Compound, Symmetry, Case, Theory, Remark, net spin magnetisation per cell [μ_B], Highest spin moment of any atom [μ_B]
orthorhombic CsCrI3 (cesium chromium triiodide), No. 60, "Cl_{I} defect (site 1 of 2), 1-in-24 replacement", BLYP, -, 32, 3.705
tetragonal IrMnO4, No. 109, "O_{i}^0 defect, periodic cell with 24 atoms", DFT-r2SCAN, -, 0.010, 2.538
tetragonal SnSi5C6, No. 115, "V_{Sn}^0 defect, periodic cell with 48 atoms", DFT-PBEsol, "doubtful: the moment doesn't fit the electron count, so bands are partly filled on this k-mesh", 0.999, 0.121
tungstenite (tungsten disulfide), No. 194, "Ag_{W} defect, 1-in-8 replacement", rVV10, doubtful, 0.194, 0.029
InS (indium monosulfide), -, "Sn_{In} defect in a sheet, 1-in-18 replacement", DFT-r2SCAN, doubtful, 0.500, 0.077
gahnite (zinc aluminate), -, "Pd_{Al} defect, 1-in-8 replacement", MGGAC, -, 0.997, 0.672
ZrTeS4, -, "Nb_{Te} defect in a sheet, 1-in-6 replacement", DFT-r2SCAN, -, 1, 0.583
triclinic Sr2V2O7 (strontium pyrovanadate), No. 2, "v_{O}^0 defect (site 1 of 7), periodic cell with 44 atoms", DFT-PBEsol, -, 2, 0.509